Calculated properties

Q: What does LAK on r²SCAN geometries give for an O atom (bonded to 2 In and 2 Zn; 3.70 Å from the defect) at an O vacancy (charge 0; the missing O was bonded to 1 In, 1 Ga and 1 Zn; nearest metals Ga at 1.6 Å, In at 2.4 Å, Zn at 2.5 Å, Zn at 2.8 Å and In at 3.0 Å) in a-InGaZnO4 cooled at a rate of 270 × 10¹² K/s (remark: such values missed their lab check; a learned potential made the glass; it may ionize in a larger cell)?
A: The quadrupole coupling C_Q of ¹⁷O is 2.32 MHz.